Calculations on Ir (fcc) sigma-3 (112)[11̄0] symmetric tilt grain boundary containing P (1 solute atom per 0.72 nm²) with RPBE (remark: the same calculation in r2SCAN missed its lab check) yield an impurity segregation energy from substitutional solution in bulk iridium, energetically most favourable site (negative if bound) of -1.26 eV.
Calculations on interfacial S at coincident Ir(111)/TiN(001) (A = 1.02 nm² per solute, coincidence lattice of 16:11 surface meshes, azimuthal rotation 4.3°, TiN strained by 3.6% and 0.3%) with RPBE (remark: not checked against measurements; an idealized interface, with no sites tried inside the TiN) yield an impurity segregation energy from substitutional solution in bulk iridium, energetically most favourable site (negative if bound) of -1.35 eV.
With DFT-PBEsol, we obtain for P at the coincidence interface of Ir(111) with O-terminated α-quartz SiO2(0001) (one solute atom per 0.83 nm², matched at 13:4 surface cells, rotated by 13.9°, SiO2 strained by -0.4% and -0.4%) (remark: not checked against measurements; an idealized interface, with no sites tried inside the SiO2; the partner has distorted) an impurity segregation energy from substitutional solution in bulk iridium, energetically most favourable site (negative if bound) of -3.46 eV.